## orthorhombic InS(100)/cubic SrTiO3(110) stack
r2SCAN+rVV10 results
work of separation W_sep: 0.773 J m-2
minimum distance across the interface d_min: 2.10 Å
interfacial dipole energy: 0.989 eV

## fcc Pt(111)/orthorhombic In4Se3(010) stack
r2SCAN+rVV10 results
remark: this method failed a lab check: work of separation
work of separation W_sep: 1.72 J m-2

## Fddd RuAl2(101) on Pnma Ca2Ge(001), fit 2
r2SCAN+rVV10 results
work of separation W_sep: 1.72 J m-2
minimum distance across the interface d_min: 2.64 Å
interfacial dipole energy: 2.17 eV

## hexagonal Hf(0001)/hexagonal LaSeF(10-10) stack, lattice match 2
r2SCAN+rVV10 results
remark: this method failed a lab check: work of separation
work of separation W_sep: 0.922 J m-2

## orthorhombic RuSb2(110)/hexagonal MoSe2(0001) stack, lattice match 2
r2SCAN+rVV10 results
work of separation W_sep: 0.386 J m-2
minimum distance across the interface d_min: 3.27 Å
interfacial dipole energy: -0.167 eV

## tetragonal Na2HgO2(001)/triclinic HfZrO4(101) [baddeleyite (-101)] stack, lattice match 3
r2SCAN+rVV10 results
work of separation W_sep: 1.10 J m-2
minimum distance across the interface d_min: 2.06 Å
interfacial dipole energy: -3.24 eV

## trigonal HfS2(0001)/orthorhombic RuSb2(010) stack, lattice match 2
r2SCAN+rVV10 results
work of separation W_sep: 0.308 J m-2
minimum distance across the interface d_min: 3.40 Å
interfacial dipole energy: 0.368 eV

## B27-TiB(001)/bcc W(100) stack, lattice match 3
r2SCAN+rVV10 results
work of separation W_sep: 7.42 J m-2
minimum distance across the interface d_min: 2.23 Å
interfacial contact potential: -0.365 eV